Calculated properties

the gas-phase dissociative ionization e⁻ + MoMe(CO)2 → MoMe(CO) + CO⁺ + 2 e⁻
functional: B2GP-PLYP-D3(BJ)//ωB97X-D3(BJ)
remark: not checked against measurements
thermochemical onset at 0 K: 16.10 eV

gas-phase reaction Ni(CO)3(PH3) → Ni(CO)2(PH3) + CO
functional: a collision-limit estimate on r2SCAN-D4//PBE0-D3(BJ)
remark: not checked against measurements
log10 of an upper bound on the high-pressure rate constant in s⁻¹ at 200 °C: 2.2
log10 of an upper bound on the high-pressure rate constant in s⁻¹ at 300 °C: 5.0
log10 of an upper bound on the high-pressure rate constant in s⁻¹ at 400 °C: 7.0